LDA run on Fe1 O6 Pb1 Sr2 in #14 (remark: not the ground state) finished: electronic density of states near the Fermi level (within about 0.4 eV) = 0.279 states/eV per atom, spin polarization near the Fermi level = -45.37 %, maximum local spin moment = 2.752 μB
HISS run on Al2 C1 S1(110) surface in #122, 5.3 Å film finished: calculated energy band gap = 2.03 eV
r²SCAN run on antiperovskite Sr₃GeO(001) surface in #62, 14.1 Å film finished: electron affinity χ = 1.63 eV
OFR2 run on Mg3 Sr4, (110)-oriented film, about 9 Å thick, with Zn for the outermost Mg (remark: doubtful) finished: electronic density of states near the Fermi level (within about 0.2 eV) = 0.826 states/eV per atom
r2SCAN+rVV10 run on Cu1 O6 Pt1 Sr3 in #15, Sb(Pt) defect, 1 in 4 (remark: not the ground state) finished: total spin magnetic moment of the cell = 3 μB, maximum local spin moment = 0.577 μB
GGA-PBEsol run on Ga1 Mg5 Pt4 in #12 finished: atomic volume = 17.9 Å³/atom
WC run on C7 Mo3 W4 in #187 finished: electronic density of states near the Fermi level (within about 0.4 eV) = 0.198 states/eV per atom
PET-MAD-S 1.6 (machine-learned potential) run on Cu3 Ge1 Mg2 in #166, As(Ge) defect, 1 in 4 finished: substitutional energy = 0.13 eV
r²SCAN run on La1 Lu2 N6 Y3 in #5 finished: E_f = -1.88 eV per atom
HSE run on potassium plumbite in #2 finished: calculated largest gap near EF = 2.716 eV, calculated highest occupied to lowest unoccupied eigenvalue gap = 2.716 eV
BLYP run on Ag1 Pd2 Sb1, (110)-oriented film, about 9 Å thick (on the ordered crystal's own axes), with Li for the outermost Ag finished: calculated energy band gap = 0.00 eV
r²SCAN run on Al1 Hf4 P1 in #97 finished: atomic volume = 18.8 Å³/atom
GGA-PBEsol run on Ir1 Sn1 Zr1 in #190, Pt(Ir) defect (10-fold site), 1 in 12 finished: substitutional energy = -0.56 eV
r²SCAN run on BaBi2O6 in P-31m, Se substituting for O, 1 in 18 finished: cell parameter a = 5.665 Å, lattice constant c = 5.864 Å, ⟨dNN⟩ (dopant site, 2-fold coordination) = 2.657 Å, relative change in volume per atom = 3.572 %
GGA-PBEsol run on Ba1 P2 Pt2 in #139, Pᵢ⁰ defect, 25-atom cell, from the pure elements finished: formation enthalpy = 1.59 eV
r2SCAN+SOC run on TiTaWAl in P4mm, (110) surface, 9.2 Å film finished: work function Φ = 4.87 eV